Simulation summary

Formula, Space group, Functional, Compression modulus [GPa]
tristrontium tungstate, No. 62, r2SCAN+U, 102
SiOS, No. 19, r2SCAN+D4, 35